Compound  Symmetry  Method  Average volume per atom [Å3/atom]
TaMoNb4W6  No. 139  TPSS  16.6
MgZr3Pt2AuAl2  Amm2  HSEsol  18.0